Calculated properties

Within r²SCAN+rVV10, CaGd2ThAs4 (P2/m, no. 10) is found to have a volume of 26.1 Å³ per atom.

Within strained cells' stresses (r²SCAN+rVV10), KNaAl2Sb8 (Pm, no. 6) is found to have a longitudinal modulus, as AMSET was given it of 48 GPa.

Within anisotropic Eliashberg theory in r²SCAN, Ti4BN2 (Cmcm, no. 63) is found to have a superconducting temperature by anisotropic Eliashberg theory in r2SCAN of 0.0 K.

Within Boltzmann equation in r²SCAN, Bi2ZnO6 (P42/mnm) (temperature: 300, grain: 50) (remark: without scattering by electrons) is found to have a mean lattice thermal conductivity at 300 K by the Boltzmann equation in r2SCAN of 7.82 W/(m K), a lattice thermal conductivity in its worst direction at 300 K by the Boltzmann equation in r2SCAN of 7.60 W/(m K), a ratio of the best direction's lattice thermal conductivity to the worst's at 300 K by the Boltzmann equation in r2SCAN of 1.04 and a mean lattice thermal conductivity in r2SCAN at 300 K in grains of 50 nm of 4.5 W/(m K).

CdGeTe2 (R3m, no. 160) was studied in r²SCAN+rVV10, where its formation energy equals -0.08 eV per atom.

Within r2SCAN meta-GGA, SnMoO4 (P213, no. 198) is found to have a shear modulus of 17 GPa and a Young's modulus of 41 GPa.

K12MoO6 (R-3, no. 148) was studied in r²SCAN, for the best-conducting or the mean polarisation, where its energy of the lowest plasmon for the best-conducting or the mean polarisation equals 2.30 eV.

Within r²SCAN+U, the (10-11) surface of YNi4In3O14 (R-3m) (no spin) (remark: may be polar) is found to have a surface energy of 1.54 J/m².

Within r2SCAN meta-GGA, tetragonal LaC2 (I4/mmm) is found to have a density of 5.26 g/cm³, an energy above competing phases of -16 meV/atom, a cohesive energy of 6.71 eV/atom and a states at Fermi level of 0.33 per eV per atom. As measured, LaC2 (I4/mmm) has a density of 5290 kg/m³ (CaC2 type).

Within r2SCAN meta-GGA, Sc5PS4 (I4/m) (spin-orbit: if heavy) is found to have a phonon-limited resistivity at 300 K along the best direction in r2SCAN, with any correction for spin-orbit coupling of 21.78 μΩ cm, a ratio of the highest to the lowest resistivity by direction in r2SCAN, with any correction for spin-orbit coupling of 1.15, a phonon-limited resistivity at 77 K by Ziman's formula of 2.87 μΩ cm, a rise of the phonon-limited resistivity with temperature at 300 K in r2SCAN, with any correction for spin-orbit coupling of 0.378 % per K, a Drude lifetime of the electrons at 300 K in r2SCAN, with any correction for spin-orbit coupling of 6.8 fs and a plasma energy in r2SCAN, with any correction for spin-orbit coupling of 5.51 eV.

Within r2SCAN meta-GGA, Ra2Hf2Si3O12 (P213, no. 198) is found to have a net magnetic moment of 0.00 μB per atom.

Li15Mg9Pd11AgSn12 (P3m1, no. 156) (wavelength: 633, thickness: 10) was studied in r²SCAN+rVV10, for the best-conducting or the mean polarisation, where its energy of the lowest plasmon for the best-conducting or the mean polarisation equals 2.14 eV.

Within r²SCAN+U, CoTiTa2O8 (Cmmm, no. 65) is found to have a volume of 11.2 Å³ per atom.

The (101) surface of MgAl3GeN5 (C2221) was studied in r2SCAN meta-GGA, where its surface energy equals 2.25 J/m².

K2PdP2 (Cmcm, no. 63) was studied in r²SCAN+rVV10, where its density equals 3.19 g/cm³, its energy above competing phases equals -64 meV/atom and its cohesive energy equals 3.30 eV/atom. Experimentally, it has a density of 3.142 g/cm³ (K2PdAs2 type, X-ray).

CsCu3O2 (P-3m1, no. 164) was studied in r²SCAN+U, where its formation energy equals -0.89 eV per atom.